DFT results

Q: What does r2SCAN give for Zr7TiSi4 (Amm2, no. 38)?
A: The energy of formation is -0.80 eV per atom.

Q: What does optPBE-vdW give for the (100) face of Pt2Pd2Ni5 (C2/m, no. 12) (10.4 Å film)?
A: The density of states within about 0.2 eV of the Fermi level is 1.660 states/eV per atom, the spin polarisation near the Fermi level is -64.93 % and the largest spin moment on one atom is 0.823 μB.

Task: estimate the N12 result for a neutral P vacancy (7-fold site) in U2Ni12P7 (P-6) (42-atom cell, from the pure elements) (remark: doubtful: it includes the strain energy of another functional's geometry).
Answer: defect formation energy 3.74 eV

Task: estimate the HSE06 result for Fe_Cu in Mg2Cu3Ge (P63/mmc, no. 194) (1 in 18) (remark: doubtful: it includes the strain energy of another functional's geometry).
Answer: substitution energy 0.59 eV

Task: estimate the PET-OMat-S (machine-learned potential) result for a neutral La vacancy (next to 4 Ru and 10 Sn) in La3Ru2Sn7 (P2/m) (24-atom cell, from the pure elements).
Answer: defect formation energy 3.59 eV

Q: What does r2SCAN+SOC give for the (100) face of IrPt (P4/nmm, no. 129) (6.8 Å film)?
A: The surface energy is 2.54 J/m².

Task: estimate the r2SCAN result for the (11-20) face of MgScPd4Sn2 (R-3m, no. 166) (4.6 Å film).
Answer: mean distance to the nearest neighbour 2.670 Å, distance between the film's outermost nuclei 2.434 Å and shortest distance between two atoms 2.620 Å

Q: What does r2SCAN+SOC give for the (100) face of Y4SiSe3 (I4/mmm, no. 139) (5.7 Å film)?
A: The work function is 2.99 eV.

Q: What does SG4 give for the (100) face of LaRuGe3 (I4mm, no. 107) (6.6 Å film)?
A: The density of states within about 0.2 eV of the Fermi level is 0.552 states/eV per atom.

Task: estimate the r2SCAN+rVV10 result for a nanosheet of PtSe2Br2 (C2/m, no. 12) (2 layers).
Answer: cleavage energy 0.32 J/m²

Task: estimate the r2SCAN result for Ge substituting for Al (site 3 of 3) in SrAl12 (C2/m) (1 in 24).
Answer: substitution energy 0.28 eV

Task: estimate the PBEsol result for the (100) face of Cd2HgS2Te (I-4m2, no. 119) (10.8 Å film).
Answer: electron affinity 4.55 eV

Task: estimate the PBEsol result for Cd5HgS2Se4 (P3, no. 143).
Answer: shear modulus (Hill average) 15.43 GPa, Young's modulus (Hill average) 42.31 GPa, elastic constant C11 76.10 GPa and elastic constant C12 46.52 GPa

Task: estimate the PBEsol result for Br_O (3-fold site) in HfNb3O6 (R-3, no. 148) (1 in 24).
Answer: net spin moment of the cell 0.998 μB and largest spin moment on one atom 0.180 μB

Task: estimate the r2SCAN result for Hf_V in VRu2Zn (P4/mmm, no. 123) (12.5% Hf).
Answer: density of states within about 0.4 eV of the Fermi level 0.692 states/eV per atom

Task: estimate the r2SCAN result for the (001) surface of SrMg4Ag2 (P42/mnm) (4.6 Å film).
Answer: surface energy 0.83 J/m²